ordered K1.5Na0.5SO4 (P-3m1, #164), +2.4% biaxial strain in the (10-10) plane, other dimensions held / PBEsol / conduction-band effective mass 0.51 mₑ
WSSe (P3m1), +1.5% uniaxial strain along [11-20], other dimensions held / GFN1-xTB (tight binding) / conduction-band effective mass 0.56 mₑ
Mg2CaHgO4 (R3m, #160), at 10 GPa / PBE+D3(BJ) / conduction-band effective mass 0.40 mₑ
NaNbSe2 (P63/mmc, #194) / r2SCAN / conduction-band effective mass 0.54 mₑ
ordered Ba0.5Sr0.5TiO3 (Cm, #8), -1.6% biaxial strain in the (010) plane / PBEsol / conduction-band effective mass 0.68 mₑ
RbAgO (I4/mmm, #139), -1% biaxial strain in the (100) plane / WC / conduction-band effective mass 0.51 mₑ
Ba2SrTi3O9 (Cmmm), +0.8% uniaxial strain along [100] / PBEsol (remark: doubtful: the result may have an error that comes from the set-up or the analysis) / conduction-band effective mass 0.57 mₑ
ordered Sn0.2Ge0.8Te (Cm, #8), -1.2% biaxial strain in the (001) plane / r2SCAN (remark: doubtful) / conduction-band effective mass 0.21 mₑ
GaB2P3 (P3m1) / r2SCAN (remark: doubtful: the gap is so narrow that the bands may be inverted) / conduction-band effective mass 0.34 mₑ
cesium thallium trichloride (Fm-3m, #225), +2% uniaxial strain along [110] / LDA / conduction-band effective mass 0.28 mₑ
CuPt-ordered In0.5Ga0.5P (R3m, #160) / PBEsol / conduction-band effective mass 0.06 mₑ; vs experiment: In0.5Ga0.5P (partially ordered, R3m): electron mass 0.08 m_e (film, from linear shift of interface free-electron to acceptor line in GaAs/In0.5Ga0.5P heterostructure, magneto-photoluminescence)
ScPb2TaO6 (Pmm2, #25) / r2SCAN / conduction-band effective mass 0.33 mₑ